Relaxed structures from a DFT study of SiClF adsorbed on Mo/Si-terminated tetragonal MoSi2(110)

They can include metastable forms and reference structures, such as a clean host or a free molecule. Learned potentials proposed many of the starting structures, and made any amorphous part.

A slab (ClFMo28Si57), relaxed in rev-vdW-DF2 with the first 42 atoms held:
87
Lattice="12.0174 0 0 -6.0044 10.4182 0 0 0 22.5" pbc="T T F"
Si 10.746 0.245 6
Mo 8.155 0.744 6
Si 5.564 1.243 6
Si 3.021 1.733 6
Mo 0.43 2.232 6
Si 9.857 2.732 6
Si 7.314 3.222 6
Mo 4.723 3.721 6
Si 2.132 4.22 6
Si -0.411 4.71 6
Mo -3.002 5.209 6
Si 6.424 5.708 6
Si 3.881 6.198 6
Mo 1.29 6.697 6
Si -1.301 7.197 6
Si -3.844 7.686 6
Mo 5.583 8.186 6
Si 2.992 8.685 6
Si 0.449 9.175 6
Mo -2.142 9.674 6
Si -4.733 10.173 6
Mo 0 0 8.274
Si 9.426 0.499 8.274
Si 6.884 0.989 8.274
Mo 4.293 1.488 8.274
Si 1.702 1.988 8.274
Si -0.841 2.477 8.274
Mo 8.585 2.977 8.274
Si 5.994 3.476 8.274
Si 3.451 3.966 8.274
Mo 0.86 4.465 8.274
Si -1.731 4.964 8.274
Si 7.744 5.454 8.274
Mo 5.153 5.953 8.274
Si 2.562 6.452 8.274
Si 0.019 6.942 8.274
Mo -2.572 7.441 8.274
Si 6.854 7.941 8.274
Si 4.312 8.431 8.274
Mo 1.721 8.93 8.274
Si -0.871 9.429 8.274
Si -3.413 9.919 8.274
Mo 8.155 0.745 10.512
Mo 0.427 2.216 10.495
Mo 4.725 3.717 10.509
Mo -3 5.21 10.507
Mo 5.585 8.19 10.509
Mo -2.147 9.68 10.508
Si 10.74 0.246 10.566
Si 5.567 1.243 10.566
Si 3.019 1.736 10.56
Si 9.863 2.734 10.555
Si 7.314 3.223 10.558
Si 2.129 4.21 10.589
Si -0.412 4.7 10.591
Si 6.438 5.704 10.555
Si 3.896 6.195 10.555
Mo 1.293 6.712 10.624
Si -1.315 7.202 10.555
Si -3.856 7.692 10.554
Si 3.002 8.692 10.59
Si 0.442 9.188 10.589
Si -4.733 10.175 10.562
Mo 0.003 0.012 12.715
Mo 4.292 1.49 12.716
Mo 8.587 2.976 12.703
Mo 0.85 4.412 12.749
Mo 5.194 5.939 12.701
Mo -2.614 7.46 12.701
Si 9.399 0.521 12.81
Si 6.916 1.004 12.809
Si 1.686 1.996 12.789
Si -0.822 2.477 12.788
Si 5.982 3.471 12.803
Si 3.493 3.95 12.833
Si -1.778 4.963 12.842
Si 7.776 5.453 12.817
Si 6.824 7.943 12.82
Si 4.372 8.428 12.831
Mo 1.729 8.979 12.778
Si -0.927 9.445 12.823
Si -3.401 9.928 12.805
Si 2.712 6.401 12.876
Si -0.141 6.951 12.876
Si 1.297 6.74 14.629
Cl 1.692 8.781 15.402
F 1.157 5.998 16.061
